First-principles data

At the LDA level, ordered CdS$_{0.5}$Se$_{0.5}$ [Cm] shows a formation energy of -0.59 eV atom⁻¹.
According to SevenNet-0 (machine-learned potential), Fe2Co3Ni [Cm] (+2.25% biaxial strain in the (100) plane, other dimensions held) has a total energy per atom referenced to zero strain of 8.621 meV/atom and a mean in-plane stress σ$_{∥}$ (positive = tensile) of 5.674 GPa.
According to MS2, a two-dimensional structure of MoSSe (remark: doubtful) has an electron affinity (EA) of 3.82 eV.
At the rev-vdW-DF2 level, Mn$_{3}$GeO$_{4}$ [Cm] (uniaxially strained by +1% along [010]) shows an a-axis lattice constant of 4.279 Å, a b of 4.159 Å, a c lattice constant of 10.59 Å, a theoretical density of 5.391 g/cm³, an average nearest-neighbor distance of 2.036 Å and a minimum first-shell coordination distance d$_{min}$ of Ge of 1.889 Å.
At the PBEsol level, LaCo$_{3}$B$_{4}$O$_{12}$ [R32] (remark: doubtful) shows a hole effective mass (harmonic mean over directions) of 2.158 m_0.
At the PBE level, In2PSb [R3m] (+2.4% uniaxial strain along [1-100]) shows a mean lateral strain ε$_{lat}$ of -0.629 %.
At the PET-OMat-S (machine-learned potential) level, ordered Ge$_{0.3}$Si$_{0.7}$ [R3m] shows a bulk modulus K of 77 GPa.
According to HSE06@PBE, wurtzite CdSe [P6$_{3}$mc] (biaxial ε$_{∥}$ = +0.8%, (11-20) plane) has a calculated smallest direct gap of 1.365 eV. In experiments on unstrained CdSe (α, P63mc), the band gap is 1.74 eV (298 K).
At the PBEsol level, LiAg$_{5}$Sn$_{2}$ [Pm] shows a formation energy of -0.15 eV atom⁻¹.
According to PBEsol, ordered Na$_{1.5}$Li$_{1.5}$As [P3m1] has a calculated smallest direct gap of 0.616 eV.
At the PW91 level, HfC [P3m1] (remark: doubtful: it includes the strain energy of another functional's geometry) shows a formation energy of -0.03 eV atom⁻¹. When HfC (Fm-3m) is measured, the formation enthalpy is -230.1 kJ/mol (298 K).
At the r²SCAN+rVV10 level, Ge$_{2}$SbGaTe$_{5}$ [P3m1] (remark: doubtful: it includes the strain energy of another functional's geometry) shows a formation energy of -0.10 eV atom⁻¹.